Computed values

With PBEsol, we obtain for Be2Zn2TeSe3 (Pm) a longitudinal sound velocity vl (polycrystalline) of 4.706 km s⁻¹, an aggregate shear-wave velocity VS of 2.632 km s⁻¹ and a Debye temperature from elastic constants of 317.0 K. With r²SCAN+rVV10, we obtain for a Ti-for-In substitution in blue gold (AuIn2) (1 in 16) (remark: doubtful) a substitution energy E_sub of 0.33 eV. With HSE06, we obtain for orthorhombic Mg3PdCu (100) (Cmcm) (6.7 Å film) a computed energy band gap of 0.00 eV. With AM05, we obtain for trigonal Y3PTe2 (P-3m1) a DOS near EF (about ±0.2 eV) of 0.453 states/eV per atom. Calculations on orthorhombic SiGeO4 (Cmmm) with PBEsol+D3 (remark: doubtful: it includes the strain energy of another functional's geometry) yield a ΔHf of -2.30 eV/atom. With vdW-DF3-opt2, we obtain for F substituting for O in Nb6O (C2/m) (1 in 4) a DOS near EF (about ±0.4 eV) of 0.742 states/eV per atom. Calculations on Bi substituting for Mn in MnCl2Br2 (P-1) (1 in 6) with rVV10 yield a computed ε(lowest unoccupied) − ε(highest occupied) of 0.111 eV. Calculations on hexagonal NaLiO2 (11-20) (P63/mmc) (8.2 Å film) with r²SCAN+D4 yield a computed energy band gap of 2.16 eV. Calculations on tetragonal Ga2SnTe (110) (I-42d) (6.5 Å film) with HSE06 yield a computed lowest direct band-gap energy E_dir of 0.605 eV. Calculations on monoclinic Pt2ZnAu (C2/c) with PBEsol yield a longitudinal sound velocity vl (polycrystalline) of 3.817 km s⁻¹, an aggregate shear-wave velocity VS of 1.464 km s⁻¹ and a Debye temperature from elastic constants of 199.9 K. Calculations on tetragonal Sc2RuNi (P4/mmm) with PET-OMat-S (machine-learned potential) yield a ΔHf of -0.55 eV/atom. Calculations on rhombohedral Cs5CuAs2 (R-3m) with PBEsol (remark: without LO-TO splitting) yield a maximum zone-center phonon frequency (no LO-TO splitting) of 265 cm-1.